compound; space group; case; functional; remark; ionization potential [eV]
TaInO4; #12; (0 0 1) face, 6.6 Å film; N12; -; 7.93
AlInCu2Se4; #121; (1 0 0) face, 8.5 Å film; hybrid DFT (HSE06); -; 5.28
Ga2InTe2Se; #8; sheet, 2 layers; TASK; -; 5.22
Rb2TeO2F4; -; (110) film, about 10 Å thick ({10-10} on the underlying hexagonal axes); DFT-PBEsol; -; 5.81
Nb2SnBaO8; #12; (1 1 0) face, 10.0 Å film; v2-sregTM; -; 6.65
InGa5Se2S4; Cm; sheet, 1 layer; HSE12; doubtful; 6.89
Al2GaB2N5; #44; (0 1 0) face, 21.4 Å film; hybrid DFT (HSE06); -; 4.77
MgCaP2Se6; #146; sheet, 3 layers; MGGAC; -; 6.92